Computed values

gaseous MnCp(C2Me2), name: (2-butyne)(cyclopentadienyl)manganese / ωB97M-V//ωB97X-D3(BJ) (remark: not checked against measurements) / adiabatic ionization energy: 5.95 eV
gaseous SbH2(NEt2), name: (diethylamido)dihydridoantimony / PBE0-D3(BJ)//ωB97X-D3(BJ) (remark: not checked against measurements; the ion is at best metastable) / adiabatic ionization energy: 7.22 eV / adiabatic electron affinity: -0.15 eV / anion vertical detachment energy: 1.10 eV
gaseous Cr(CO)5(CNMe), name: pentacarbonyl(methyl isocyanide)chromium / ωB97M-V//ωB97X-D3(BJ) (remark: not checked against measurements; far from the other functionals; the double hybrid and the other functionals disagree) / adiabatic ionization energy: 6.92 eV
gaseous MnCp(OH2), name: aqua(cyclopentadienyl)manganese / ωB97M-V//ωB97X-D3(BJ) (remark: not checked against measurements) / adiabatic ionization energy: 5.14 eV